First-principles data

YHf5In8 (Cm), dopant pair: middle / DFT-PBEsol / near-Fermi-level density of states (DOS, window half-width ≈ 0.4 eV): 0.687 states/eV per atom
PdGaF6 (P-1) / PET-MAD-S 1.6 (machine-learned potential) (remark: without LO-TO splitting) / highest optical phonon frequency at Γ: 602 1/cm
(001)-oriented Ta3Au2 surface (I4/mmm), 22.8 Å slab / DFT-PBEsol / calculated energy gap: 0.00 eV
(010)-oriented Co2Pt4CuAl surface (Cm), 4.1 Å slab / DFT-HSE06 (remark: doubtful: it includes the strain energy of another functional's geometry) / surface energy σ: 1.78 J/m^2
Al2Te2BrI (Cm), arsenic-on-tellurium substitution (As_Te) (site 1 of 2), 1 out of 12 / r2SCAN+D3(BJ) / a-axis length: 15.41 Å / length of lattice vector b: 4.094 Å / c: 7.314 Å / avg. dopant–NN distance (3 neighbors): 2.439 Å / relative change in volume per atom: -1.996 %
(100)-oriented SrO2 surface (Cmcm), 5.2 Å slab / DFT-PBEsol / conduction band minimum below the vacuum level: 1.47 eV
Mg3Sc2SiO8 (Cm), copper-on-magnesium substitution (Cu_Mg) (site 1 of 3), 1 out of 6 / DFT-r2SCAN (remark: doubtful) / calculated largest energy gap near the Fermi level: 1.943 eV
SrHfIr2Al (I-4m2), neutral hafnium vacancy (V_Hf), 25-atom cell, chemical potentials of the pure elements / DFT-PBEsol / E_f: 3.35 eV
Pd7InSb2 (I4/mmm) / SOGGA / near-Fermi-level density of states (DOS, window half-width ≈ 0.2 eV): 0.324 states/eV per atom
ZrPt7Ge2 (I4/mmm) / r2SCAN+D3(BJ) / near-Fermi-level density of states (DOS, window half-width ≈ 0.2 eV): 0.243 states/eV per atom
LiBa2Fe2N3 (C2/c), oxygen-on-nitrogen substitution (O_N) (6-fold site), 1 out of 12 / DFT-PBEsol / near-Fermi-level density of states (DOS, window half-width ≈ 0.4 eV): 0.493 states/eV per atom / total spin moment per cell: 0.004 Bohr magnetons / maximum atom-resolved spin moment: 1.600 Bohr magnetons
Cd2Zn6S5Te3 (P3m1), neutral interstitial oxygen (O_i), calculated in a cell of 48 atoms / r2SCAN-L / calculated largest energy gap near the Fermi level: 0.577 eV / calculated energy gap between occupied and unoccupied states: 0.577 eV